Task: estimate the HSE06 result for N on O's site in amorphous In-Ga-Zn oxide (In:Ga:Zn = 10:1:1) (at an O site originally bonded to In at 2.09 Å, In at 2.15 Å, In at 2.18 Å) (remark: a learned potential made the glass; not checked against measurements, and a related check on crystals missed; the RPA puts such levels lower in energy; one site in one model).
Answer: E<sub>CBM</sub> - E(+/−) 0.41 eV

Q: What does HISS give for hydrogen interstitial (H_i) in a-In-Ga-Zn-O with In:Ga:Zn = 4:1:1 (number of atoms: 174, sample index: 6) (remark: a learned potential made the glass; not checked against measurements)?
A: The depth of the (+1/-1) level below the conduction band edge with each charge state at its most stable site and only the hydride counted at -1 is -1.05 eV and the energy separation E<sub>C</sub> − E<sub>T</sub> for the +1/-1 transition between the lowest-energy sites of the two charge states is -0.37 eV.

Q: What does HISS give for O-site Cl in amorphous In-Ga mixed oxide ([In]:[Ga] = 2:1) (at an O site with original In–O bond lengths of 2.08, 2.14, 2.15 and 2.40 Å) (remark: a learned potential made the glass; not checked against measurements; one site in one model; includes a lasting rearrangement of the glass)?
A: The E<sub>CBM</sub> - E(+/−) is -0.47 eV.

Q: What does DD-PBE0 give for an O vacancy in amorphous Ga2O3 (180-atom sample no. 3) (remark: a learned potential made the glass; not checked against measurements)?
A: The energy separation E<sub>C</sub> − E<sub>T</sub> for the +2/0 transition between the lowest-energy sites of the two charge states is 0.77 eV.

Q: What does HSE06 (relaxed in HSE06) give for hydrogen interstitial (H_i) in a-In-Ga-Zn-O with In:Ga:Zn = 2:1:1 (site mean) (remark: a learned potential made the glass; not checked against measurements; the RPA puts such levels lower in energy)?
A: The (+1/-1) transition level below the conduction band minimum (only hydride configurations counted for charge -1) is -0.99 eV.

Q: What does HISS give for self-trapped holes (a peroxide at charge +2) in amorphous In-Zn oxide (In:Zn = 1:2) (on atoms within a few Å of an O site at the top of the valence band, originally bonded to Zn at 1.89 Å, Zn at 2.00 Å, In at 2.17 Å, In at 2.51 Å) (remark: a learned potential made the glass; not checked against measurements, and a related check on crystals missed; a single hole may be bound too weakly; one site in one model)?
A: The E<sub>CBM</sub> - E(+/0) is 2.22 eV and the E(+/0) - E<sub>VBM</sub> is 0.71 eV.

Task: estimate the r2SCAN result for oxygen interstitial (O_i) in a-In-Ga-Zn-O with In:Ga:Zn = 2:1:2 (at a site where it rests at charge 0 as a peroxide ion, with O bonded to Ga at 1.93 Å, In at 2.32 Å, In at 2.50 Å, and O bonded to Ga at 1.99 Å, Zn at 2.05 Å) (remark: a learned potential made the glass; not checked against measurements, and a related check on crystals missed; the RPA puts such levels lower in energy; one site in one model; includes a lasting rearrangement of the glass).
Answer: E<sub>CBM</sub> - E(0/2−) 0.55 eV

Q: What does HISS give for oxygen vacancy (V_O) in amorphous indium gallium zinc oxide with In:Ga:Zn = 1:3:6 (number of atoms: 154, sample index: 1) (remark: a learned potential made the glass; not checked against measurements)?
A: The energy separation E<sub>C</sub> − E<sub>T</sub> for the +2/0 transition between the lowest-energy sites of the two charge states is 0.32 eV.